Within DFT-HSE06, Cu2CdSiS2Te2 in Fmm2 is found to have a ΔE$_{f}$ of -0.43 eV/atom. tetragonal MgYPd$_{2}$ in P4/mmm, No. 123 was studied in DFT-r2SCAN, where its ΔE$_{f}$ equals -0.80 eV/atom. orthorhombic LiMnZrS$_{4}$ in Imma, No. 74 was studied in DFT-r2SCAN, where its ΔE$_{f}$ equals -1.43 eV/atom. Cu2MoCl6 in R-3 was studied in r²SCAN+D3(BJ), where its ΔE$_{f}$ equals -0.92 eV/atom. Within DFT-HSE06, hexagonal SrPtIn in P$\bar{6}$2m, No. 189 (remark: doubtful: it includes the strain energy of another functional's geometry) is found to have a ΔE$_{f}$ of -0.82 eV/atom. Within PET-MAD-S 1.6+D3(BJ) (machine-learned potential), Mo2SSeTe2 in Cm is found to have a ΔE$_{f}$ of -0.60 eV/atom. Within DFT (LDA), Sc2Te3 in C2/m (remark: doubtful: it includes the strain energy of another functional's geometry) is found to have a ΔE$_{f}$ of -1.26 eV/atom. Within DFT-r2SCAN, LaRhP in I41md is found to have a ΔE$_{f}$ of -1.40 eV/atom. Within PET-OMAD-S (machine-learned potential), orthorhombic Na$_{2}$CdBrCl$_{3}$ in Amm2, No. 38 is found to have a ΔE$_{f}$ of -1.50 eV/atom. A sheet of monoclinic MoVSeTe$_{3}$ in C2/m, No. 12 (number of layers: 1) was studied in rVV10, where its ΔE$_{f}$ equals -0.16 eV/atom. tetragonal magnesium sulfate in I4$_{1}$/amd, No. 141 was studied in DFT (LDA) (remark: doubtful: it includes the strain energy of another functional's geometry), where its ΔE$_{f}$ equals -2.30 eV/atom. As measured, MgSO4 (orthorhombic) has a formation enthalpy of -1284.9 kJ/mol (298 K). Within DFT-r2SCAN, LaScGeO5 in C2/c is found to have a ΔE$_{f}$ of -3.13 eV/atom. tetragonal Ti$_{2}$Ru$_{4}$Ni$_{2}$Al$_{3}$Si in I4mm, No. 107 was studied in DFT-PBEsol, where its ΔE$_{f}$ equals -0.68 eV/atom. Within DFT-PBEsol, In2SbBi in I-42d is found to have a ΔE$_{f}$ of -0.01 eV/atom. Within MACE-MPA-0 (machine-learned potential), monoclinic CaNi$_{2}$In$_{2}$ in C2/m, No. 12 is found to have a ΔE$_{f}$ of -0.27 eV/atom. monoclinic Pt$_{3}$Pd$_{2}$Ga in C2/m, No. 12 was studied in DFT-HSE06 (remark: doubtful: it includes the strain energy of another functional's geometry), where its ΔE$_{f}$ equals -0.35 eV/atom. In2Al5As6Sb in R3m was studied in SevenNet-0+D3(BJ) (machine-learned potential), where its ΔE$_{f}$ equals -0.30 eV/atom. Within DFT-PBEsol, tetragonal SrCaMg$_{8}$Ge$_{6}$ in I4/mmm, No. 139 is found to have a ΔE$_{f}$ of -0.39 eV/atom. Within DFT (LDA), chalcopyrite magnesium silicon arsenide in I$\bar{4}$2d, No. 122 is found to have a ΔE$_{f}$ of -0.30 eV/atom. Within DFT-r2SCAN, orthorhombic V$_{3}$C$_{2}$ in Cmcm, No. 63 is found to have a ΔE$_{f}$ of -0.64 eV/atom. Within PET-OMat-S (machine-learned potential), triclinic La$_{3}$Y$_{3}$PSb$_{5}$ in P1, No. 1 is found to have a ΔE$_{f}$ of -1.25 eV/atom. Within optB88-vdW, TaV2Ni in Ama2 (remark: doubtful: it includes the strain energy of another functional's geometry) is found to have a ΔE$_{f}$ of -0.11 eV/atom. BaYBi in I4/mmm was studied in DFT-r2SCAN, where its ΔE$_{f}$ equals -0.87 eV/atom. orthorhombic Cd$_{8}$S$_{2}$O$_{3}$SeTe$_{2}$ in Pmm2, No. 25 was studied in DFT-r2SCAN, where its ΔE$_{f}$ equals -0.76 eV/atom. Within DFT-HSE06, monoclinic Ag$_{2}$HgSiOSe$_{3}$ in Cm, No. 8 is found to have a ΔE$_{f}$ of -0.57 eV/atom. orthorhombic HfAu$_{4}$Ga in Cmmm, No. 65 was studied in DFT-r2SCAN, where its ΔE$_{f}$ equals -0.37 eV/atom. Within PET-MAD-S 1.6 (machine-learned potential), V4AlGa5 in P1 is found to have a ΔE$_{f}$ of -0.20 eV/atom. Within DFT-PBEsol, tetragonal Ba$_{4}$SnP in P4/mmm, No. 123 is found to have a ΔE$_{f}$ of -0.72 eV/atom. tetragonal Mg$_{4}$Bi$_{2}$N in I4/mmm, No. 139 was studied in DFT-r2SCAN, where its ΔE$_{f}$ equals -0.50 eV/atom. Within DFT-HSE06, La2RuCo3 in P63/mmc (remark: doubtful: it includes the strain energy of another functional's geometry) is found to have a ΔE$_{f}$ of 0.37 eV/atom. Ag2CuSnSe4 in I-4 was studied in DFT-PBEsol, where its ΔE$_{f}$ equals -0.18 eV/atom. Within DFT-PBEsol, rhombohedral KGdS$_{2}$ in R$\bar{3}$m, No. 166 is found to have a ΔE$_{f}$ of -1.93 eV/atom.